First-principles data

reactant-side complex along the gas-phase abstraction path from TiBr4 + SiH3 to TiBr3 + SiH3Br, in the doublet electronic state by PW6B95-D3(BJ)//ωB97X-D3(BJ) (remark: not checked against measurements) → enthalpy at 298 K relative to the separated reactants -7.9 kJ/mol
gas-phase ligand-exchange intermediate (reactants AlF3 + AlCl3, products AlClF2 + AlCl2F), S = 0, new bonds formed and old bonds not yet broken by PW6B95-D3(BJ)//ωB97X-D3(BJ) (remark: not checked against measurements) → enthalpy at 298 K relative to the separated reactants -171.3 kJ/mol